- CoPt7Ge4 [Pm]: r²SCAN formation energy -0.26 eV per atom
- Hf₃Ta₃Zr₂V [R3, No. 146]: vdW-DF2 (remark: doubtful: it includes the strain energy of another functional's geometry) formation energy 0.16 eV per atom
- Ga2SeS [Cm]: LDA formation energy -0.66 eV per atom
- Ta₄Mo₅ [I4/mmm, No. 139]: MS0 (remark: doubtful: it includes the strain energy of another functional's geometry) formation energy -0.12 eV per atom
- MgHg₂Te₃ [Cc, No. 9]: PBEsol+D3(BJ) (remark: doubtful: it includes the strain energy of another functional's geometry) formation energy -0.22 eV per atom
- AcHO₂ [P2₁/m, No. 11]: BEEF-vdW formation energy -2.61 eV per atom
- TaMoSe4 [Pmma]: r2SCAN+D3(BJ) formation energy -0.83 eV per atom
- Pt₄PdNi₅ [P4/mmm, No. 123]: HSE (remark: doubtful: it includes the strain energy of another functional's geometry) formation energy -0.32 eV per atom
- MgIn₂Y₃Zn₃ [Amm2, No. 38]: GGA-PBEsol formation energy -0.45 eV per atom
- Ga₅N₂PAs₂ [R3m, No. 160]: HSE (remark: doubtful: it includes the strain energy of another functional's geometry) formation energy -0.18 eV per atom
- Ba₂IrPtGe [P4/nmm, No. 129]: PET-MAD-S 1.6 (machine-learned potential) formation energy -0.75 eV per atom
- ordered Sn₀.₂₅Si₀.₂₅Ge₀.₅ [Imm2, No. 44]: r2SCAN+rVV10 (remark: doubtful: it includes the strain energy of another functional's geometry) formation energy 0.08 eV per atom
- Nb₆VPt [I4/mmm, No. 139]: GGA-PBEsol formation energy -0.16 eV per atom
- ScV₂Ga₄ [I4/mmm, No. 139]: GGA-PBEsol formation energy -0.47 eV per atom
- Nb₄GaGe [P4/mcc, No. 124]: r²SCAN formation energy -0.39 eV per atom
- Sr₂SiGeS₆ [Fm-3m, No. 225]: LDA formation energy -1.13 eV per atom